First-principles data

Q: What does DFT (r2SCAN) give for the Mn-Co-Ni compound MnCo₆Ni₅ (space group P3m1, no. 156)?
A: The net magnetization is 1.51 μB per atom.

Q: What does GW (G0W0 from PBE) give for potassium magnesium arsenide (KMgAs) (space group P4/nmm, no. 129)?
A: The calculated VBM–CBM gap is 1.85 eV.

Task: estimate the DFT (PBEsol) result for BaTi2SnO6 (space group P4/mmm) (on the lattice of PbTi2SnO6).
Answer: lowest zone-centre optic mode frequency (negative when imaginary) -149.9 cm-1

Q: What does DFT (PBEsol) give for Cu1 O6 Pb2 Te1 (space group I4/m, no. 87) (-1% biaxial strain in the (001) plane)?
A: The net magnetization is 0.10 μB per atom.

Task: estimate the DFT (PBE) result for barium zirconium titanium oxide (Ba₃ZrTi₂O₉) (space group Cmm2, no. 35).
Answer: average electron effective mass 0.65 m0

Q: What does DFT (r2SCAN) give for LaSc5Al2O12 (space group Cm) (on the lattice of LaY5Al2O12) (remark: doubtful)?
A: The average electron effective mass is 8.78 m0.

Task: estimate the PET-OMat-S (machine-learned potential) result for β-SiC (+1% biaxial strain in the (001) plane).
Answer: E_strain 2.699 meV/atom and average in-plane stress (tensile positive) 4.077 GPa

Task: estimate the DFT (PBE) result for rock-salt RbBr (space group Fm-3m).
Answer: directional harmonic mean hole mass ⟨1/m_h*⟩⁻¹ 1.553 m0

Task: estimate the WC result for TiZrO4 (space group Cmmm).
Answer: volume per atom 11.5 Å3/atom

Task: estimate the PET-MAD-S 1.6 (machine-learned potential) result for magnesium zinc oxide (MgZn₂O₃) (space group P3m1, no. 156) (at 4 GPa).
Answer: volume per atom 11.5 Å3/atom

Q: What does DFT (PBE) give for sodium silver bismuth telluride (NaAg₂BiTe₄) (space group I4̄2m, no. 121)?
A: The calculated VBM–CBM gap is 0.00 eV.

Q: What does MACE-MPA-0 (machine-learned potential) give for Ge1 Si2 Sn1 (space group P3m1, no. 156) (at 1 GPa)?
A: The lowest zone-centre optic mode frequency (negative when imaginary) is 76.36 cm-1.